Within HSE06 hybrid DFT, ordered Cs$_{2}$CdBr$_{1.5}$Cl$_{2.5}$ (space group Pm) is found to have a calculated bandgap energy of 5.08 eV. BaSr$_{5}$O$_{6}$ (space group Cmmm) was studied in HSE06 hybrid DFT, where its calculated bandgap energy equals 4.01 eV. Within HSE06 hybrid DFT, Rb2BiInF6 (space group C2/m) is found to have a calculated bandgap energy of 1.89 eV. Within r2SCAN meta-GGA, LuMnPt (space group P$\bar{6}$2m) is found to have a calculated bandgap energy of 0.00 eV. R-13 (space group Cmc2$_{1}$) was studied in HSE06 hybrid DFT, where its calculated bandgap energy equals 8.44 eV. PbLuO$_{2}$Br (space group Cmcm) was studied in HSE06 hybrid DFT, where its calculated bandgap energy equals 3.29 eV. Within HSE06 hybrid DFT, CuGaBr$_{4}$ (space group P$\bar{4}$2c) is found to have a calculated bandgap energy of 3.31 eV. CoPS (space group P213) was studied in r2SCAN meta-GGA, where its calculated bandgap energy equals 1.41 eV. Experiment gives CoPS (pyrite-type derivative, tetragonal) a band gap of 0.4 eV (298 K). Li2SiTeO6 (space group C2) was studied in r2SCAN+rVV10, where its calculated bandgap energy equals 4.19 eV. Within r2SCAN+rVV10, CsKPt (space group P63/mmc) is found to have a calculated bandgap energy of 2.00 eV. Hf$_{2}$SnO$_{6}$ (space group P2$_{1}$/c) was studied in r2SCANh, where its calculated bandgap energy equals 4.76 eV. Within HSE06 hybrid DFT, Ba2TiO4 (space group Ama2) is found to have a calculated bandgap energy of 5.18 eV.